Calculated properties

monoclinic Y11Sb5O28 in Pm, No. 6, temperature: 300
functional: self-consistent phonons (a learned potential corrected by r2SCAN, on DFT's structure as the potential relaxed it when warm)
onset temperature of phonon stability (SCPH, ML potential corrected to r²SCAN): 590 K
anharmonicity score at 300 K for classical nuclei from SCPH with an r²SCAN-corrected ML potential: 0.21